Computed values

Calculations on CoNiGe (P63/mmc, #194) (double counting: fixed, kelvin: 600) with r²SCAN+DMFT at 600 K with a fixed double counting, paramagnetic yield a band gap of the paramagnetic state from DMFT of 0.0 eV.
With PBEsol+DMFT at 600 K with a fixed double counting, we obtain for V5Fe10Ga4Si (I4/m, #87) (double counting: fixed, bands: pbesol, kelvin: 600) a share of the density of states projected onto magnetic ions at the poorer gap edge in dynamical mean-field theory (0 if there is no gap or a wide band sets it) of 0.00 % and a DMFT average long-lived local moment per Fe atom of 0.28 μ_B.
Calculations on V5O6 (P-1, #2) with r2SCAN yield a density ρ of 5.24 g/cc, a signed distance to the hull of all other phases (positive above) of 9 meV atom⁻¹ and an E_coh of 6.13 eV atom⁻¹.
Calculations on the PtGaAl (01-12) surface (R-3m, #166) with r2SCAN yield an E_vac − E_F of 4.25 eV.
With r²SCAN+U, we obtain for Ba8Mn3Os4WO24 (Pm-3m, #221) a ΔE_f of -2.38 eV atom⁻¹.
With r²SCAN+rVV10, we obtain for VMoO5 (Pmn21, #31) a shear modulus μ of 49 GPa and an elastic modulus (E) of 129 GPa.
With HSE06, we obtain for Ra4AcThMo2O12 (Pm, #6) a magnetization M of 0.00 μB per atom.
Calculations on Ga2TaTe5 (P21/m) with r²SCAN+rVV10 yield a ΔE_f of -0.35 eV atom⁻¹.
Calculations on fergusonite LuNbO4 (C2/c) with r2SCAN yield a compression modulus of 162 GPa.
Calculations on Rb2SrMn4P4 (I4/mmm, #139) (transition: Néel) with HSE06 fit to orders, Monte Carlo yield a Néel temperature T_N from a fit to HSE06 energies of magnetic orderings of 566 K.
With HSE06+D3, we obtain for (CH6N3)(H2AsO4) (P21/c, #14) a calculated minimum direct band gap of 5.85 eV, a density ρ of 2.12 g/cc and a signed distance to the hull of all other phases (positive above) of 73 meV atom⁻¹.
With r²SCAN+rVV10, we obtain for Al3CO2 (Imm2, #44) a density ρ of 2.82 g/cc, a signed distance to the hull of all other phases (positive above) of 278 meV atom⁻¹ and an E_coh of 5.79 eV atom⁻¹.
With HSE06, we obtain for NaPbSmO4 (P4122, #91) a cell volume per atom of 16.1 A^3/atom.
With r2SCAN, we obtain for FeCoP (P-62m, #189) a density ρ of 7.50 g/cc, a signed distance to the hull of all other phases (positive above) of 15 meV atom⁻¹, an E_coh of 4.68 eV atom⁻¹ and a density of states at the Fermi level of 0.46 per eV per atom.
With r²SCAN+rVV10, we obtain for MgBeSi2N4 (I-4) a ΔE_f of -1.35 eV atom⁻¹.
With r2SCAN, we obtain for Lu3CuO5 (Pm) a magnetization M of 0.00 μB per atom.
With r2SCAN, we obtain for Ca3Sn (Pm-3m) a density ρ of 3.18 g/cc, an E_coh of 2.90 eV atom⁻¹ and a density of states at the Fermi level of 0.086 per eV per atom.
Calculations on CrB-type ScGa with the RPA on formation and cohesion (on r²SCAN's orbitals) yield an E_f (RPA) of -0.63 eV atom⁻¹ and an E_coh (RPA) of 3.96 eV atom⁻¹.
With r2SCAN, we obtain for In3B4 (C2/m, #12) a density ρ of 5.61 g/cc, an E_coh of 4.53 eV atom⁻¹ and a density of states at the Fermi level of 0.13 per eV per atom.
With r²SCAN+rVV10, we obtain for Ni2Zr(CN2)N2 (P21/c, #14) a density ρ of 5.02 g/cc, a signed distance to the hull of all other phases (positive above) of 93 meV atom⁻¹, an E_coh of 5.84 eV atom⁻¹ and a density of states at the Fermi level of 0.13 per eV per atom.
With r²SCAN+rVV10, we obtain for Zn2SnO3(CO3) (P21/m, #11) a magnetization M of 0.00 μB per atom.
With r2SCAN, we obtain for InGeSi (P2/m) a cell volume per atom of 23.3 A^3/atom.
With r²SCAN+U, we obtain for Na2CuO2 (Cmc21, #36) an E(lowest collinear) − E(spin spiral) of 0.7 meV per magnetic atom, a twist rate of the spin spiral of 259 ° per nm, a spin-spiral wavelength λ of 14 Å and a canting angle from collinear alignment of the spin spiral's closest spins that rotate relative to each other of 75 deg.
With HSE06, we obtain for ScNiAs (F-43m, #216) a calculated VBM–CBM gap of 0.71 eV.